Calculated properties

1. orthorhombic NiPTe (No. 31): r2SCAN meta-GGA closest Ni–P contact distance 2.31 Å, closest Ni–Te contact distance 2.56 Å
2. NiPdV2O8 (P-3m1): r2SCAN+U closest V–O contact distance 1.58 Å, closest Pd–O contact distance 1.98 Å, closest Ni–O contact distance 2.08 Å
3. cubic HfTaMoIr (No. 216): r2SCAN meta-GGA closest Hf–Mo contact distance 2.79 Å, closest Ta–Ir contact distance 2.79 Å, closest Ta–Mo contact distance 2.79 Å
4. Y5SeS5 (C2/m): r2SCAN meta-GGA closest Y–S contact distance 2.69 Å, closest Y–Se contact distance 2.78 Å